Calculated properties

crystal	system	functional	remark	minimum energy thermochemically required for the reaction at 0 K [eV]
dissociative electron attachment to gas-phase VBr4 yielding Br⁻ and VBr3	-	r2SCAN-D4//ωB97X-D3(BJ)	not checked against measurements	-0.45
e + Ni(CO)3(N2) → CO + Ni(CO)2(N2)+ + 2e (dissociative ionization, gas phase)	-	r2SCAN-D4//ωB97X-D3(BJ)	not checked against measurements; the double hybrid and the other functionals disagree	9.75
gas-phase ion-pair formation e⁻ + Sb(vinyl) → Sb⁻ + C2H3⁺ + e⁻	-	PBE0-D3(BJ)//ωB97X-D3(BJ)	not checked against measurements	10.16
electron-attachment-induced OH loss from gas-phase RuF(OH) giving RuF⁻	-	B2GP-PLYP-D3(BJ)//ωB97X-D3(BJ)	not checked against measurements	2.79
gas-phase dissociative electron attachment e⁻ + ZrCp(NMe2)2 → ZrCp(NMe2)⁻ + NMe2	-	B2GP-PLYP-D3(BJ)//ωB97X-D3(BJ)	not checked against measurements; a ground state's spin is unsure	3.73
the gas-phase ion-pair formation e⁻ + MoO2HCl → Mo(O)HCl⁺ (rearranged) + O⁻ + e⁻	-	ωB97M-V//ωB97X-D3(BJ)	not checked against measurements; unsure, as CCSD(T) disagrees	13.03
gas-phase DEA reaction RuF(CO) + e⁻ → Ru(CO)⁻ + F	-	ωB97M-V//ωB97X-D3(BJ)	not checked against measurements	3.41
gas-phase dissociative ionization e⁻ + AlMe2(PH3) → AlMe(PH3) + CH3⁺ + 2 e⁻	-	B2GP-PLYP-D3(BJ)//ωB97X-D3(BJ)	not checked against measurements	11.90
the gas-phase dissociative electron attachment e⁻ + AlFCl2 → AlFCl + Cl⁻	-	CCSD(T)//ωB97X-D3(BJ)	not checked against measurements	1.46
gas-phase dissociative ionization e⁻ + GaMe(hfac) → GaMe⁺ + hfac + 2 e⁻	hfac: hexafluoroacetylacetonato	ωB97M-V//ωB97X-D3(BJ)	not checked against measurements	11.06
gas-phase dissociative ionization e⁻ + Si(vinyl)F → Si(vinyl)⁺ + F + 2 e⁻	-	ωB97M-V//ωB97X-D3(BJ)	not checked against measurements	12.91
gas-phase DEA reaction ZnFI + e⁻ → ZnF⁻ + I	-	B2GP-PLYP-D3(BJ)//ωB97X-D3(BJ)	not checked against measurements	1.31